Simulation summary

| Compound | Method | Closest atomic contact across the interface [Å] |
|---|---|---|
| CrSi2(10-10) with an Os(10-10) overlayer | r2SCAN+rVV10 | 2.32 |